First-principles data

wurtzite ZnO, O-site vacancy (V_{O}), charge +1, spin 1/2, about C3v symmetry, nucleus: Zn with 4 O at 1.96 to 2.01 Å, 5.26 Å from the atom with the most spin, mean of 3 alike; r2SCAN on HSE06 geometries (remark: this charge is never the stable one); ⁶⁷Zn quadrupolar coupling constant CQ: 7.90 MHz; atomic spin population (Voronoi partitioning): 0.003 electrons
InGaZnO4 [P2/m], Os on Ga's site, Ga and Zn ordered in rows, charge +3, spin 1, about Cs symmetry, nucleus: Zn with 4 O at 1.91 to 2.10 Å, 3.32 Å from the atom with the most spin, mean of 2 alike; DFT-HSE06; ⁶⁷Zn quadrupolar coupling constant CQ: 19.7 MHz; quadrupole asymmetry parameter: 0.45; atomic spin population (Voronoi partitioning): 0.005 electrons; s contribution to the site's PAW-sphere spin magnetisation: 0.001 electrons; PAW-sphere p spin population of the atom: 0.002 electrons; d-orbital spin population in the atom's PAW sphere: 0.001 electrons